crystal, space group, case, functional, remark, formation energy E_f [eV]
HfZrGe2O8, I-4, "neutral vacancy on the Ge sublattice (site 2 of 2), relative to the pure elements, supercell of 24 atoms", SevenNet-0 (machine-learned potential), -, 10.89
WMoSe3Te, P3m1, "neutral vacancy on the Te sublattice, relative to the pure elements, supercell of 24 atoms", DFT-PBE, doubtful: it includes the strain energy of another functional's geometry, 1.61
HfZr3O8, Amm2, "neutral O vacancy (site 3 of 6), 24-atom cell, from the pure elements", SevenNet-0 (machine-learned potential), -, 6.27
Ta4CN, P-3m1, "neutral C antisite on the N site, relative to the pure elements, supercell of 24 atoms", DFT-PBEsol, -, 0.81
RuNbO4, Cmmm, "neutral vacancy on the Ru sublattice, relative to the pure elements, supercell of 24 atoms", DFT-r2SCAN, -, 1.58
H4NF-I, -, "neutral vacancy on the H sublattice (site 1 of 2), relative to the pure elements, supercell of 36 atoms", SevenNet-0 (machine-learned potential), -, 2.98
TiSiTaC3, Imm2, "neutral Ta-on-Ti antisite, 30-atom cell, from the pure elements", DFT-PBE, -, 0.61
TiSiC2, P3m1, "neutral vacancy on the C sublattice (site 2 of 6), relative to the pure elements, supercell of 36 atoms", DFT-PBE, doubtful: it includes the strain energy of another functional's geometry, 1.01
Ga3Al2P5, Cm, "neutral Ga antisite on the Al site (site 2 of 2), relative to the pure elements, supercell of 30 atoms", DFT-PBEsol, doubtful: it includes the strain energy of another functional's geometry, 0.35
HfZrSn2S8, P3m1, "neutral H interstitial, 36-atom cell, from the pure elements", SevenNet-l3i5+D3(BJ) (machine-learned potential), -, 0.28
SrInSn, P63/mmc, "neutral vacancy on the Sn sublattice, relative to the pure elements, supercell of 36 atoms", DFT-r2SCAN, -, 1.49
GeSi2C2Sn, I-4m2, "neutral vacancy on the Ge sublattice, relative to the pure elements, supercell of 54 atoms", DFT-PBEsol, doubtful, -0.44
Bi2Sb2Se3Te3, -, "neutral Sb vacancy (next to 1 Se and 5 Te) in a sheet, 20-atom cell, from the pure elements", DFT (LDA), doubtful: it includes the strain energy of another functional's geometry, 2.05
NbSiC2, P3m1, "neutral Nb vacancy (site 1 of 2), 32-atom cell, from the pure elements", DFT-PBE, doubtful: it includes the strain energy of another functional's geometry, 3.53
W2NiAl5, P4/mmm, "neutral vacancy on the W sublattice (next to 12 Al), relative to the pure elements, supercell of 32 atoms", DFT-PBEsol, -, 0.19
Si2N2O (disilicon dinitride oxide), Cmc21, "neutral vacancy on the Si sublattice, relative to the pure elements, supercell of 30 atoms", PBE+D3, doubtful: it includes the strain energy of another functional's geometry, 12.56